Compound; System; Method; Remark; n/N_D
BAs (F-43m) with Te on 1.56% of the As sites (5.7×10²⁰ cm⁻³); periodic array of neutral dopants, at the undoped r2SCAN lattice, no spin-orbit coupling; TASK on r2SCAN geometries; not checked against measurements; 1
MgZnO₂ (Pmc21) with 6.25% of the Mg sites occupied by Nb (1.3×10²¹ cm⁻³); ordered-alloy model without spin-orbit coupling, periodic arrangement of neutral dopant atoms, undoped bulk r2SCAN cell dimensions; HSE06 on r2SCAN geometries; "not checked against measurements; one dopant per cell can't show mixed charge states"; 1